Computed values

With transition-state theory on r2SCAN+rVV10, we obtain for the reaction Hf(NMe2)4 → Hf(NMe2)3* + NMe2* (Hf(NMe2)4 = tetrakis(dimethylamido)hafnium) at a full inhibitor layer of 1-octanethiol (bound by OctSH → C8H17S* + ½ H2; 5.7 per nm²) on Ru(0001) (clean surface) (1.57 nm² cell, gas at 10 Pa) (remark: not checked against measurements; from a constrained structure, not a true saddle; the final products' energy is unknown; with estimated vibrations) a log10 of the site-normalised net rate (s⁻¹) at 150 °C, parallel reactions not considered of -115.6, a log10 of the site-normalised net rate (s⁻¹) at 250 °C, parallel reactions not considered of -94.8 and a log10 of the site-normalised net rate (s⁻¹) at 350 °C, parallel reactions not considered of -80.6.
Calculations on the reaction O-H* + AlMe2(OiPr) → O-AlMe2* + iPrOH (AlMe2(OiPr) = isopropoxodimethylaluminium) at a full inhibitor layer of (dimethylamino)trimethylsilane (bound by SiMe3(NMe2) + H* → SiC3H9* + C2H7N; 2.7 per nm²) on a-Al2O3 slab with 7.2 surface OH per nm² (1.11 nm² cell, gas at 10 Pa) with transition-state theory on rev-vdW-DF2//r2SCAN+rVV10 (remark: not checked against measurements; one patch of a glass that a learned potential made; the slab has a lower form; the top may be a constrained point on the way into the layer; with estimated vibrations) yield a log10 of the site-normalised net rate (s⁻¹) at 150 °C, parallel reactions not considered of -4.5, a log10 of the site-normalised net rate (s⁻¹) at 250 °C, parallel reactions not considered of -4.6 and a log10 of the site-normalised net rate (s⁻¹) at 350 °C, parallel reactions not considered of -4.6.
With transition-state theory on rev-vdW-DF2//r2SCAN+rVV10, we obtain for the reaction Ru(tmm)(CO)3 → Ru(tmm)(CO)2* + CO* (Ru(tmm)(CO)3 = tricarbonyl(trimethylenemethane)ruthenium) at a full inhibitor layer of (dimethylamino)dimethyl(octyl)silane (bound by SiMe2(nOct)(NMe2) → SiC12H28N* + ½ H2; 1.3 per nm²) on Cu(111) (clean surface) (1.48 nm² cell, gas at 10 Pa) (remark: not checked against measurements; from a constrained structure, not a true saddle; the inhibitors move aside, over an unknown barrier; the product can fall back, so it assumes a further step that takes 1 s; the top may be a constrained point on the way into the layer; with estimated vibrations) a log10 of the site-normalised net rate (s⁻¹) at 150 °C, parallel reactions not considered of -10.3, a log10 of the site-normalised net rate (s⁻¹) at 250 °C, parallel reactions not considered of -9.1 and a log10 of the site-normalised net rate (s⁻¹) at 350 °C, parallel reactions not considered of -9.6.
Calculations on the reaction Al(iBu)3 → Al(iBu)2* + iBu* (Al(iBu)3 = triisobutylaluminium) at a full inhibitor layer of (dimethylamino)trimethylsilane (bound by SiMe3(NMe2) → SiC5H14N* + ½ H2; 2.0 per nm²), less one molecule per cell, on W(110) (clean surface) (1.48 nm² cell, gas at 10 Pa) with transition-state theory on rev-vdW-DF2//r2SCAN+rVV10 (remark: not checked against measurements; from a constrained structure, not a true saddle; the product can fall back, so it assumes a further step that takes 1 s; with estimated vibrations) yield a log10 of the site-normalised net rate (s⁻¹) at 150 °C, parallel reactions not considered of 1.1, a log10 of the site-normalised net rate (s⁻¹) at 250 °C, parallel reactions not considered of 0.8 and a log10 of the site-normalised net rate (s⁻¹) at 350 °C, parallel reactions not considered of -1.4.
Calculations on the reaction O-H* + MoCl5 → O-MoCl4* + HCl at a full inhibitor layer of bis(dimethylamino)dimethylsilane (bound by SiMe2(NMe2)2 + H* → SiC4H12N* + C2H7N; 2.0 per nm²) on β-Si3N4(0001) slab carrying 6.0 OH and 6.0 NH surface groups per nm² (1.50 nm² cell, gas at 10 Pa) with transition-state theory on r2SCAN+rVV10 (remark: not checked against measurements; the slab has a lower form; with estimated vibrations) yield a log10 of the site-normalised net rate (s⁻¹) at 250 °C, parallel reactions not considered of -16.2, a log10 of the site-normalised net rate (s⁻¹) at 400 °C, parallel reactions not considered of -12.8 and a log10 of the site-normalised net rate (s⁻¹) at 550 °C, parallel reactions not considered of -10.5.
With transition-state theory on rev-vdW-DF2//r2SCAN+rVV10, we obtain for the reaction O-[C3H9Si]* + LaCp3 → O-La(C5H5)2* + [C3H9Si]C5H5 (LaCp3 = tris(cyclopentadienyl)lanthanum) at a full inhibitor layer of (dimethylamino)trimethylsilane (bound by SiMe3(NMe2) + H* → SiC3H9* + C2H7N; 2.8 per nm²), less one molecule per cell, on a-SiO2 slab with 4.1 surface OH per nm² (1.45 nm² cell, gas at 10 Pa) (remark: not checked against measurements; one patch of a glass that a learned potential made; the slab has a lower form; with estimated vibrations) a log10 of the site-normalised net rate (s⁻¹) at 150 °C, parallel reactions not considered of -29.3, a log10 of the site-normalised net rate (s⁻¹) at 250 °C, parallel reactions not considered of -24.1 and a log10 of the site-normalised net rate (s⁻¹) at 350 °C, parallel reactions not considered of -20.6.
Calculations on the reaction OctSH → C8H17S* + H* (by S-H scission; OctSH = 1-octanethiol) on a-HfO2 slab with 6.7 surface OH per nm² (2.39 nm² cell, gas at 10 Pa) with transition-state theory on rev-vdW-DF2//r2SCAN+rVV10 (remark: this method missed its lab check on sticking probabilities; one patch of a glass that a learned potential made; the product can fall back, so it assumes a further step that takes 1 s; the product is barely a minimum; with estimated vibrations) yield a log10 of the site-normalised net rate (s⁻¹) at 150 °C, parallel reactions not considered of -5.9, a log10 of the site-normalised net rate (s⁻¹) at 250 °C, parallel reactions not considered of -7.9, a log10 of the site-normalised net rate (s⁻¹) at 350 °C, parallel reactions not considered of -9.2 and a log10 of the site-normalised net rate (s⁻¹) at 450 °C, parallel reactions not considered of -10.2.
Calculations on the reaction Mo(CO)6 → Mo(CO)5* + CO* at a full inhibitor layer of hexanethiol (bound by HexSH → C6H13S* + ½ H2; 5.6 per nm²) on bare TiN(100) surface (1.78 nm² cell, gas at 10 Pa) with transition-state theory on rev-vdW-DF2//r2SCAN+rVV10 (remark: not checked against measurements; from a constrained structure, not a true saddle; its electronic state is in doubt; the final products' energy is unknown; with estimated vibrations) yield a log10 of the site-normalised net rate (s⁻¹) at 150 °C, parallel reactions not considered of -104.1, a log10 of the site-normalised net rate (s⁻¹) at 250 °C, parallel reactions not considered of -84.6 and a log10 of the site-normalised net rate (s⁻¹) at 350 °C, parallel reactions not considered of -71.3.
With transition-state theory on rev-vdW-DF2//r2SCAN+rVV10, we obtain for the reaction Ta(NMe2)5 → Ta(NMe2)4* + NMe2* (Ta(NMe2)5 = pentakis(dimethylamido)tantalum) at a full inhibitor layer of aniline (bound by aniline → C6H6N* + ½ H2; 3.9 per nm²) on distorted cubic TaN(100), bare (1.54 nm² cell, gas at 10 Pa) (remark: not checked against measurements; a structure isn't fully relaxed; from a constrained structure, not a true saddle; its electronic state is in doubt; the final products' energy is unknown; the ideal slab's distortion is peculiar to this cell; with estimated vibrations) a log10 of the site-normalised net rate (s⁻¹) at 150 °C, parallel reactions not considered of -78.8, a log10 of the site-normalised net rate (s⁻¹) at 250 °C, parallel reactions not considered of -64.8 and a log10 of the site-normalised net rate (s⁻¹) at 350 °C, parallel reactions not considered of -55.3.
With transition-state theory on optB88-vdW//r2SCAN+rVV10, we obtain for the reaction MoH2(C5H5)* + H2 → MoH3(C5H5)* + H* (with that H on an atom that held the fragment) on hydroxylated monoclinic ZrO2(-111), with 4.5 bridging OH per nm², carrying the product of O-H* + MoCp2H2 → O-MoH2(C5H5)* + CpH (1.33 nm² cell, gas at 10 Pa) (remark: not checked against measurements; a higher saddle may lie on the way; an unconfirmed saddle; from a constrained structure, not a true saddle; the product can fall back, so it assumes a further step that takes 1 s) a log10 of the site-normalised net rate (s⁻¹) at 150 °C, parallel reactions not considered of -7.4, a log10 of the site-normalised net rate (s⁻¹) at 250 °C, parallel reactions not considered of -8.0, a log10 of the site-normalised net rate (s⁻¹) at 350 °C, parallel reactions not considered of -8.4 and a log10 of the site-normalised net rate (s⁻¹) at 450 °C, parallel reactions not considered of -8.6.
Calculations on the reaction Ru(tmm)(CO)3 → Ru(tmm)(CO)2* + CO (Ru(tmm)(CO)3 = tricarbonyl(trimethylenemethane)ruthenium) on GaN(0001), with OH on three in four of the top Ga atoms and H2O on the rest (1.05 nm² cell, gas at 10 Pa) with transition-state theory on optB88-vdW//r2SCAN+rVV10 (remark: r2SCAN+rVV10 missed its lab check on sticking probabilities; the polar slab has an unscreened field; the slab has a lower form) yield a log10 of the site-normalised net rate (s⁻¹) at 150 °C, parallel reactions not considered of -12.7, a log10 of the site-normalised net rate (s⁻¹) at 250 °C, parallel reactions not considered of -10.3, a log10 of the site-normalised net rate (s⁻¹) at 350 °C, parallel reactions not considered of -8.6 and a log10 of the site-normalised net rate (s⁻¹) at 450 °C, parallel reactions not considered of -7.4.
With transition-state theory on r2SCAN+rVV10, we obtain for the reaction Ru(EtCp)2 → Ru(EtCp)* + EtCp* (Ru(EtCp)2 = bis(ethylcyclopentadienyl)ruthenium) on OH-terminated disordered RuO2 layer on Ru(0001) at 3.8 OH/nm², modelling native ruthenium oxide (1.57 nm² cell, gas at 10 Pa) (remark: this method missed its lab check on sticking probabilities; a lower path may exist; one patch of a glass that a learned potential made; the product can fall back, so it assumes a further step that takes 1 s; the saddle covers only part of the step; with estimated vibrations) a log10 of the site-normalised net rate (s⁻¹) at 150 °C, parallel reactions not considered of -19.8, a log10 of the site-normalised net rate (s⁻¹) at 250 °C, parallel reactions not considered of -18.2, a log10 of the site-normalised net rate (s⁻¹) at 350 °C, parallel reactions not considered of -17.7 and a log10 of the site-normalised net rate (s⁻¹) at 450 °C, parallel reactions not considered of -17.3.